{"formula": "Nb3B4", "sg": "Immm", "case": "(010) surface, 8.2 Å film", "experimental value": "bulk Nb3B4 (Immm): band gap = 0 eV (metallic, no gap)", "xc": "hybrid DFT (HSE06)", "computed band gap [eV]": 0.00}
{"formula": "TiAgCuAl", "sg": "P4mm", "case": "neutral Al-on-Ag antisite, 32-atom cell, from the pure elements", "xc": "DFT (r2SCAN)", "remark": "doubtful", "formation energy [eV]": -0.94}
{"formula": "Hf3S2SeTe3", "sg": "R3", "xc": "HSE06+D3(BJ)", "computed band gap [eV]": 0.32}
{"formula": "Mg3CdZn2Te6", "sg": "Cm", "case": "neutral Mg vacancy (site 1 of 3), 36-atom cell", "xc": "hybrid DFT (HSE06)", "computed widest gap near the Fermi level [eV]": 2.195, "computed gap between filled and empty levels [eV]": 0.000}
{"formula": "AuAg2Sn4", "sg": "C2/m", "case": "(001)-oriented surface, 5.5 Å film", "xc": "DFT (r2SCAN)", "work function [eV]": 4.29}
{"formula": "Sn5As4P", "sg": "I4/mmm", "xc": "HISS", "remark": "doubtful", "density of states within about 0.2 eV of the Fermi level [states/eV per atom]": 0.351}
{"formula": "Pd2Cu", "sg": "I4/mmm", "case": "Ag substituting for Cu, 1 in 9", "xc": "DFT (r2SCAN)", "lattice constant a [Å]": 2.734, "lattice constant c [Å]": 11.27, "mean distance from the doped site to its 12 nearest neighbours [Å]": 2.706, "change in volume per atom [%]": 1.610}
{"formula": "Sc2Ir3Sn2", "sg": "R3m", "case": "neutral Ir vacancy (site 3 of 3), 28-atom cell", "xc": "DFT (r2SCAN)", "density of states within about 0.4 eV of the Fermi level [states/eV per atom]": 0.407}
{"formula": "Na2SVO4F3", "sg": "P-1", "case": "neutral vanadium-on-S antisite defect, 44-atom cell", "xc": "CAM-B3LYP", "computed gap between filled and empty levels [eV]": 4.672, "net spin moment of the cell [μB]": 7, "largest spin moment on one atom [μB]": 1.627}
{"formula": "Sb4SiSe7S", "sg": "R3m", "xc": "DFT (r2SCAN)", "volume [Å³/atom]": 28.7}
{"formula": "NbSeBr3", "sg": "P2/c", "case": "neutral Nb vacancy, 40-atom cell", "xc": "HSE06+D3(BJ)", "computed widest gap near the Fermi level [eV]": 1.059, "computed gap between filled and empty levels [eV]": 1.059, "net spin moment of the cell [μB]": 1, "largest spin moment on one atom [μB]": 0.392}
{"formula": "CuCdAlS3", "sg": "Cm", "case": "(010)-oriented surface, 5.7 Å film", "xc": "DFT (r2SCAN)", "electron affinity [eV]": 4.00}
{"formula": "Zn2ZrF8", "sg": "C2/m", "xc": "WC", "remark": "doubtful: it includes the strain energy of another functional's geometry", "formation energy [eV/atom]": -3.00}
{"formula": "Mn2FeGa", "sg": "Fm-3m", "xc": "PBEsol+DMFT", "largest lasting moment of a d shell in the paramagnet [μB]": 2.140, "largest instantaneous moment of a d shell [μB]": 2.730}
{"formula": "SnTa2S6", "sg": "P-1", "xc": "r²SCAN+D3(BJ)", "density of states within about 0.4 eV of the Fermi level [states/eV per atom]": 0.168}
{"formula": "platinum sesquisulfide", "sg": "R-3m", "xc": "r²SCAN+D3(BJ)", "density of states within about 0.4 eV of the Fermi level [states/eV per atom]": 0.223}